First-principles data

[HSE06 on r2SCAN geometries] amorphous In-Ga-Zn oxide (In:Ga:Zn = 2:1:1), In atom (neighbours O at 2.10, 2.24, 2.26, 2.27, 2.31 and 2.35 Å; nearest metal Ga at 3.10 Å; 4.53 Å from the defect) at an O vacancy (charge +1; the missing O was bonded to 2 In and 1 Ga; nearest metals In at 2.0 Å, In at 2.1 Å, Ga at 2.8 Å, Zn at 3.7 Å and Ga at 3.8 Å) (remark: not checked against measurements; a learned potential made the glass; this method's Ga and In couplings were 30 to 70% too small in two measured radicals; the isotropic part lacks core polarization; this form is never the stable one in HSE06): ¹¹⁵In isotropic hyperfine coupling constant = 31.0 MHz, weakest principal hyperfine coupling to the indium-115 nucleus = 30.5 MHz, principal ¹¹⁵In hyperfine coupling constant of intermediate magnitude = 30.7 MHz, principal hyperfine parameter Aii of ¹¹⁵In (largest in magnitude) = 31.8 MHz
[transition-state theory on r2SCAN+rVV10 (no better than guessing on published processes)] clean Ru(0001) vs. SiOCH modelled as methylated a-SiO2 with 2.8 Si-CH3/nm² and 1.4 OH/nm², initial uptake of (1,3-cyclohexadiene)(p-cymene)ruthenium after the inhibitor acetic acid (100 Pa; a layer with a one-molecule gap in each cell wherever it stays, which leaves SiOCH with none), precursor supplied at 10 Pa (remark: this method missed its lab check on sticking probabilities; first steps on ideal surfaces, not a film's selectivity; one patch of a glass that a learned potential made; the limits are for a further step that takes 1 s or no time; the slab may have a lower form; this approach missed its lab check on selectivity; uptake on Ru(0001) is rough; uptake on SiOCH may be too low): lower limit of log10 of the uptake-rate ratio Ru(0001)/SiOCH at 150 °C = -7.3, lower limit of log10 of the uptake-rate ratio Ru(0001)/SiOCH at 250 °C = -5.9, lower limit of log10 of the uptake-rate ratio Ru(0001)/SiOCH at 350 °C = -4.8, maximum log10 ratio of uptake rates, Ru(0001) over SiOCH, at 150 °C (upper bound) = -2.0, maximum log10 ratio of uptake rates, Ru(0001) over SiOCH, at 250 °C (upper bound) = 0.9, maximum log10 ratio of uptake rates, Ru(0001) over SiOCH, at 350 °C (upper bound) = 3.0
[CCSD(T)//PBE0-D3(BJ)] gas-phase reaction Sb(OEt)3 → Sb(OH)(OEt)2 + C2H4 (remark: not checked against measurements): ΔH(298 K) of reaction = 51.2 kJ/mol
[rev-vdW-DF2] dissociation of adsorbed HF into adsorbed F and H on Ru(0001) with 3.9 preadsorbed CO per nm², 1.02 nm² of surface per periodic cell (remark: this method missed its lab check on clean surfaces' barriers): activation barrier relative to the adsorbed reactant = 0.56 eV, ETS − E(separately adsorbed products) = 1.12 eV
[HSE06 ΔSCF on r2SCAN+rVV10 geometries] (101) face of alpha-cristobalite SiO2 carrying 4.9 hydroxyls per square nanometre as single silanols, C atom (in C8H23HfN4; bonded to 3 H and N; C-N 1.47 Å; one of 2 alike) of the adsorbed product of the step O-Hf(NEtMe)3* + Me2NNH2 → O-Hf(NEtMe)2(NHNMe2)* + HNEtMe (earlier: Hf(NEtMe)4 binds at O-H and loses NEtMe as HNEtMe), coverage 0.61 × 10¹⁴ cm⁻² (remark: its lab check passed, but had no case like this; the product may have lower forms): EB(C 1s) (adsorbate-free surface E_vac = 0, calibrated to one experimental line) = 291.24 eV
[ωB97X-D3(BJ)] reactant complex of the gas-phase oxidative addition Ir(acac)(CO) + N2H4 → Ir(acac)(NH2)2(CO), singlet; acac: acetylacetonate: ΔS(298 K, 1 bar) relative to separated reactants = -168.1 J/(mol K), sum of Hirshfeld atomic charges Σq over the fragment from reactant 1 = -0.29 e
[detailed balance with unit sticking on r2SCAN+rVV10//rev-vdW-DF2] CoH(PF3)4* on Al/Co-terminated CoAl(110) (remark: the same calculation in rev-vdW-DF2 missed its lab check on binding energies; the slab's lower magnetic state isn't used): log10 of the thermal desorption rate constant k_des in s⁻¹ at 200 °C = 11.6, log10 of the thermal desorption rate constant k_des in s⁻¹ at 300 °C = 12.6, log10 of the thermal desorption rate constant k_des in s⁻¹ at 400 °C = 13.2
[r2SCAN] amorphous In-Ga-Zn oxide (In:Ga:Zn = 1:1:4), O atom (bonded to 1 In, 1 Ga and 2 Zn; 3.24 Å from the defect) at interstitial H (charge +1; as a hydroxyl; nearest metals Zn at 2.3 Å, Ga at 2.4 Å, Ga at 2.7 Å, Zn at 2.8 Å and Zn at 3.2 Å) (remark: not checked against measurements; a learned potential made the glass; includes a lasting rearrangement of the glass; without the cell's charged background, about 0.2 eV higher per unit of positive charge; with the core hole its sign may differ): O 1s XPS binding energy shift (initial-state approximation) referenced to the mean of all O sites in the defect-free film = 0.26 eV, change in the atom's initial-state O 1s binding energy on introducing the defect = 0.15 eV
[r2SCAN + T-matrix and Boltzmann transport] c-elemental silicon, substitutional Li impurity, 1 × 10^20 defects per cm^3, each with charge -1 and 2 unpaired electrons, no phonon scattering by free carriers (remark: this method missed its lab check on dopants that give free carriers; leaves out scattering by the defect's spin or reorientation; rough, as its electronic state depends on the k-points; rough, as an atom is too loosely held to be harmonic): κph at T = 200 K = 55.4 W m⁻¹ K⁻¹, κph at T = 400 K = 37.4 W m⁻¹ K⁻¹, κph at T = 600 K = 29.0 W m⁻¹ K⁻¹
[HSE06 ΔSCF on r2SCAN geometries] α-aluminum(III) oxide [R-3c, rhombohedral], complex of Zn substituting for Al and the O vacancy, charge +1, atom: O with 3 Al at 1.80 to 1.97 Å and 1 Zn at 2.10 Å, 2.1 Å from the defect (remark: such values missed their lab check): O 1s core-level shift relative to the perfect crystal = 0.11 eV
[r2SCAN] amorphous In-Ga-Zn oxide (In:Ga:Zn = 1:3:2), O atom (bonded to 1 Ga and 2 Zn; 3.14 Å from the defect) at an O vacancy (charge +2; the missing O was bonded to 1 In, 1 Ga and 1 Zn; nearest metals Zn at 2.4 Å, In at 2.5 Å, Ga at 2.8 Å, Zn at 3.1 Å and Zn at 3.3 Å) (remark: not checked against measurements; a learned potential made the glass; without the cell's charged background, about 0.2 eV higher per unit of positive charge; with the core hole its sign may differ): O 1s XPS binding energy shift (initial-state approximation) referenced to the mean of all O sites in the defect-free film = -0.04 eV, change in the atom's initial-state O 1s binding energy on introducing the defect = -0.32 eV
[r2SCAN+rVV10] Cu(111) carrying one adatom, reaction CuBr* + PMe3(g) → CuBr(PMe3)* at the added Cu atom (originally bonded to 3 Cu), simulation cell with a 1.37 nm² cross-section parallel to the surface (remark: not checked against measurements): reaction energy of the ligand's uptake = -1.94 eV
[HSE06] •N≡Ga2Al center near the SiO2 interface with polar Al0.25Ga0.75N surfaces, in Al0.25Ga0.75N, 1.1 Å from interface 2 (SiO2 on N-face Al0.25Ga0.75N(000-1)), EF at the Al0.25Ga0.75N VBM, referenced to molecular H2 (remark: one site in one model; not checked against measurements): E^f (q = 0), H-passivated site as reference = 2.70 eV, E^f (q = -1), H-passivated site as reference = 4.45 eV
[PBEsol] Σ11 (113) twin boundary in B20 CoSi (remark: not checked against measurements): work of separation, W_sep = 4.03 J m-2
[r2SCAN+rVV10 + transition-state theory with a kT/h prefactor] regular silicon-silicon bond near the interface of SiO2 on Si(001), 0.2 Å into the amorphous SiO2 from interface 2, total charge 0, reaction: Si-Si + HCl → Si-Cl + H-Si (remark: one path at one site in one model; an end point may not be fully relaxed; more than one step, with one saddle converged; not checked against measurements): log10(k_forward [s⁻¹]), ZPE included, at 125 °C = -19.0, log10(k_forward [s⁻¹]), ZPE included, at 400 °C = -5.7
[BEEF-vdW on rev-vdW-DF2 geometries] bare Ag(111), ordered monolayer of the thiol C12H26S (R-SH → RS* + ½ H2, R = dodecyl) (remark: not checked against measurements; without the metal adatoms that real thiolates bind; a small difference, which magnifies errors): energy change per molecule added on taking the packing density from 3.97 to 4.63 per nm² (negative if energy is released) = -1.6 eV, energy change per molecule added on taking the packing density from 4.63 to 5.56 per nm² (negative if energy is released) = -0.7 eV
[rev-vdW-DF2] SiI3N(C(CH3)(NCH3))(CH3) adsorbed on the Si-terminated (111) surface of CoSi2 (remark: a lower, chelated state may have been missed): shortest N-Si distance (adsorbate N, surface Si) = 1.95 Å, longest intra-adsorbate C-N bond length = 1.48 Å, intramolecular C–C bond length of the adsorbed species = 1.48 Å, intramolecular N–Si bond length of the adsorbed species = 1.76 Å, longest intra-adsorbate Si-I bond length = 2.48 Å
[PBEsol] wurtzite AlN with 16.7% Mg and 16.7% Ti on the cation sublattice, (0001)-oriented film at +2% biaxial strain, single Al32Mg8Ti8N48 special quasirandom structure (remark: the same calculation in r2SCAN+rVV10 missed its lab check): high-frequency relative permittivity ε∞ perpendicular to c = 5.47, out-of-plane optical dielectric constant (parallel to c) = 5.91
[HSE06 on r2SCAN geometries] amorphous 3:1:1 indium-gallium-zinc oxide, O atom (bonded to 4 In at 2.12 to 2.37 Å), no defects, quench #1 (remark: such values missed their lab check; a learned potential made the glass): NQCC C_Q for ¹⁷O = -2.85 MHz
[LAK on r2SCAN geometries] amorphous InGaZnO4, O atom (bonded to 1 Ga and 3 Zn at 1.93 to 2.13 Å), defect-free, quenched sample 4 (remark: such values missed their lab check; a learned potential made the glass): NQCC C_Q for ¹⁷O = -1.56 MHz
[rev-vdW-DF2] SiBr2 on Si-terminated tetragonal WSi2(112): shortest Si_ads–Si_surf distance = 2.27 Å, shortest Si-W distance (adsorbate Si, surface W) = 2.54 Å, longest intra-adsorbate Br-Si bond length = 2.27 Å
[ωB97M-V//ωB97X-D3(BJ)] the gas-phase dissociation GeCl(OEt)⁺ → GeCl⁺ + OEt (remark: not checked against measurements; a structure keeps a stray imaginary mode): 0 K dissociation energy = 1.62 eV
[ωB97M-V//ωB97X-D3(BJ) (ωB97X-V for some structures)] gas-phase oxygen transfer Ru(PhEt) + N2O → RuO(PhEt) + N2, PhEt: ethylbenzene (remark: this method missed its lab check on activation energies; a lower saddle may exist): enthalpy change from the isolated reactants to the transition state of step 1 of 2 on the S = 1 surface at 298 K = -14.0 kJ/mol
[rev-vdW-DF2] the sublimation 1/2 W2Cl10(s) → WCl5(g), molecular crystal, space group P-1, 1 formula unit per primitive cell, hypothetical packing copied from the Mo analogue (remark: this method missed its lab check on differences between like compounds; the crystal's electronic state is unsure): ΔE_ZPE (gas minus crystal) = -3.0 kJ/mol
[LAK on r2SCAN geometries] indium gallium oxide (amorphous, 1 In per 1 Ga), O atom (bonded to 1 In and 2 Ga at 1.81 to 2.16 Å) (the higher in coupling of 2 such), no defects, quench #4 (remark: such values missed their lab check; a learned potential made the glass): NQCC C_Q for ¹⁷O = 5.03 MHz
[PBEsol + a Boltzmann size-effect model] LuGe2 [Cmcm], averaged over orientations, single crystal with fully diffuse surfaces (remark: not checked against measurements; its bulk resistivity comes from a calculation that missed its lab check): 295 K resistivity of a 5 nm-thick film = 34.0 μΩ·cm, 295 K resistivity of a 10 nm-thick film = 27.1 μΩ·cm, 295 K resistivity of a 20 nm-thick film = 23.5 μΩ·cm, 295 K resistivity of a 50 nm-thick film = 21.4 μΩ·cm
[r2SCAN on HSE06 geometries] 3C-SiC [F-43m], vacancy of Si, 3C polytype, charge +1, spin 1/2, about C2v symmetry, nucleus: C with 3 Si at 1.84 to 1.85 Å, with the most spin, mean of 2 alike (remark: a lower, rearranged state exists; the state is in doubt; may be spin-contaminated): integrated spin magnetization in the atom's Voronoi volume = 0.680 electrons
[PBE0-D3(BJ)/SMD//B3LYP-D4] the aqueous cleavage of the Ga-N bond of GaCl2(H2O)-NH2 (a cluster model of GaN) by water, 3 further explicit waters, in pure water, hydrolysis (remark: this method missed its lab check; the change with temperature is unreliable; the metal has fewer neighbors than in many solids, so may react far more easily than its film; the metal may hold too few waters; ωB97M-V's barriers on metals are below measured ones): lg(k/s⁻¹) per bond from Eyring theory in pure H2O at 80 °C = 4.2, lg(k/s⁻¹) per bond from Eyring theory in pure H2O at 160 °C = 4.5
[harmonic transition-state theory on optB88-vdW//rev-vdW-DF2] RhF* -> Rh* + F* on RhAl(110) terminated by both Al and Rh (remark: the same calculation in rev-vdW-DF2 missed its lab check on barriers): log10 of the rate constant of the forward reaction in s⁻¹ at 200 °C = 8.6, log10 of the rate constant of the forward reaction in s⁻¹ at 300 °C = 9.3, log10 of the rate constant of the forward reaction in s⁻¹ at 400 °C = 9.8, log10 of the backward rate constant in site⁻¹ s⁻¹ at 300 °C and unit coverages = 3.5
[r2SCAN] copper dialuminide (CuAl2) [I4/mcm, tetragonal], V_Cu–He complex, He next to 10 Al and 3 Cu, one Al atom moved from its own site to a site of Cu, including the vacancy's formation, He taken from He gas, removed Cu referred to the pure element (remark: not checked against measurements): E_sol (no ZPE) = 2.83 eV, heat of solution with zero-point correction = 2.90 eV
[LAK on r2SCAN geometries] gallium zinc oxide (amorphous, 5 Ga per 1 Zn), O atom (bonded to 2 Ga and 1 Zn; to 3 Ga and 1 Zn without the defect; 2.02 Å from the defect) at interstitial H (charge -1; as a hydroxyl; nearest metals Ga at 2.4 Å, Ga at 2.6 Å, Ga at 2.6 Å, Ga at 2.8 Å and Zn at 2.8 Å) (remark: such values missed their lab check; a learned potential made the glass; it may ionize in a larger cell; metals trap two of the electrons, and in HSE06 such forms are almost never as stable as charge +1; includes a lasting rearrangement of the glass): NQCC C_Q for ¹⁷O = 3.41 MHz
[RPBE-D3//r2SCAN+rVV10] GeH4 adsorbed on hydroxylated monoclinic HfO2(-111), with 2.3 terminal OH and 2.3 bridging OH per nm², coverage 0.76 per nm², intact (remark: not checked against measurements): adsorption energy, negative when adsorption is favourable = -0.38 eV